Simulation summary

With DD-PBE0 on HSE06 geometries, we obtain for the (Vac$_{O}$ + Vac$_{O}$) complex in OZn (charge +1, spin 1/2, about C1 symmetry, nucleus: Zn with 3 O at 1.93 Å, 3.3 Å from the atom with the most spin) (remark: this charge is never the stable one) a zinc-67 nuclear quadrupole coupling constant (NQCC) of 45.0 MHz and a N↑ − N↓ in the atom's Voronoi cell of 0.159 electrons.
With r2SCAN on HSE06 geometries, we obtain for Ir on Ga's site in InGaZnO4 in P2/m (Ga and Zn ordered in rows, charge +3, spin 1/2, about Cs symmetry, nucleus: Zn with 4 O at 1.92 to 2.22 Å, 3.46 Å from the atom with the most spin, mean of 2 alike) a zinc-67 nuclear quadrupole coupling constant (NQCC) of 36.6 MHz and a N↑ − N↓ in the atom's Voronoi cell of 0.000 electrons.